DFT results

crystal	case	theory	remark	result
reaction Ru(chd)(CO)3* → Ru(CO)3* + chd* on Ru(0001) precovered with 7.5 NH per nm²	1.59 nm² cell, chd: 1,3-cyclohexadiene	harmonic transition-state theory on RPBE//rev-vdW-DF2	only an estimate, as no saddle converged; may be too fast, as any rise to the separated fragments isn't counted	log10 of the reaction probability per collision from the gas (300 °C, if the layer doesn't block it) -15.1
elementary step AlH<sub>2</sub>(N(CH<sub>3</sub>)<sub>2</sub>)* → AlH(N(CH<sub>3</sub>)<sub>2</sub>)* + H* over the Al/Ir-terminated IrAl(110) slab	-	harmonic transition-state theory on rev-vdW-DF2	this method missed its lab check on barriers	log10 of the reaction probability per collision from the gas (300 °C) 0.0
reaction AlH3(N(CH3)3)* → AlH3* + N(CH3)3* on Al-terminated RuAl(100) precovered with 14.9 Al per nm²	periodic surface cell of 1.07 square nanometres	harmonic transition-state theory on rev-vdW-DF2	this method missed its lab check on clean surfaces' barriers; the barrier may be far too high, as the path may not begin at the reactant's lowest pose; the layer is metastable; only an estimate, as no saddle converged; may be too fast, as any rise to the separated fragments isn't counted	log10 of the reaction probability per collision from the gas (300 °C) 0.0
reaction Mo((CH3)3CN)2(N(CH3)2)2* → Mo((CH3)3CN)2(CH3NCH2)(N(CH3)2)* + H* on Mo(110) precovered with 3.4 C2H5 per nm²	periodic surface cell of 1.75 square nanometres	harmonic transition-state theory on RPBE//rev-vdW-DF2	the layer rearranges into a higher form than its reference, and a lower one may exist; may be too fast, as any rise to the separated fragments isn't counted	log10 of the reaction probability per collision from the gas (300 °C, if the layer doesn't block it) -42.6
AlI<sub>3</sub>(a) → AlI<sub>2</sub>(a) + I(a) on CoAl(110)-Al/Co	-	harmonic transition-state theory on RPBE//rev-vdW-DF2	it probably has a faster way to split	log10 of the reaction probability per collision from the gas (300 °C) 0.0
the reaction SiH4* → SiH3* + H* on Rh(111) precovered with 1.3 acac per nm²	1.57 nm² cell, acac: acetylacetonate	harmonic transition-state theory on optB88-vdW//rev-vdW-DF2	the same calculation in rev-vdW-DF2 missed its lab check on clean surfaces' barriers; the path may rise further; only an estimate, as no saddle converged; further bonds break past the saddle	log10 of the reaction probability per collision from the gas (300 °C, if the layer doesn't block it) -0.3
acac-release step SiH<sub>3</sub>OC(CH<sub>3</sub>)(CHC(CH<sub>3</sub>)(O))* ⟶ acac* + SiH<sub>3</sub>* at the Ir(211) surface	acac: acetylacetonate	harmonic transition-state theory on RPBE//rev-vdW-DF2	the path may rise further; the barrier may be far too high, as the path may not begin at the reactant's lowest pose; it probably has a faster way to split; only an estimate, as no saddle converged; a reactant or product has no intact minimum; further bonds break past the saddle	log10 of the reaction probability per collision from the gas (300 °C) -0.6
reaction CuCl* → Cu* + Cl* on Al-terminated θ-CuAl2(001) precovered with 15.7 Al per nm²	periodic surface cell of 1.46 square nanometres	harmonic transition-state theory on rev-vdW-DF2	this method missed its lab check on clean surfaces' barriers; the surface itself rearranges	log10 of the reaction probability per collision from the gas (300 °C) 0.0
SiH<sub>4</sub>(a) → SiH<sub>3</sub>(a) + H(a) on Si-terminated t-MoSi<sub>2</sub>(112) predosed to a coverage of 7.3 O atoms/nm²	periodic surface cell of 1.24 square nanometres	harmonic transition-state theory on rev-vdW-DF2	this method missed its lab check on clean surfaces' barriers; the layer has a lower arrangement that the search missed; the surface itself rearranges; counts from the reactant's rearranged layer; may include a further rebuilding of the surface	log10 of the reaction probability per collision from the gas (300 °C, if the layer doesn't block it) -5.8
the reaction AlH(CH3)2* → AlH(CH3)* + CH3* on Al/Rh-terminated RhAl(110)	-	harmonic transition-state theory on rev-vdW-DF2	this method missed its lab check on barriers; only an estimate, as no saddle converged	log10 of the reaction probability per collision from the gas (300 °C) 0.0
the reaction Si2H6* → SiH3SiH2* + H* on Si-terminated IrSi(011) (axes b < a < c)	-	harmonic transition-state theory on RPBE//rev-vdW-DF2	it probably has a faster way to split	log10 of the reaction probability per collision from the gas (300 °C) -9.6
reaction Ni(acac)2* → Ni(CH3C(O)CC(CH3)O)(acac)* + H* on Al/Ni-terminated NiAl(110) precovered with 21.9 Ni per nm²	1.64 nm² cell, acac: acetylacetonate	harmonic transition-state theory on rev-vdW-DF2	this method missed its lab check on clean surfaces' barriers; the surface itself rearranges; the program warned about an electronic state; may be too fast, as any rise to the separated fragments isn't counted	log10 of the reaction probability per collision from the gas (300 °C) 0.0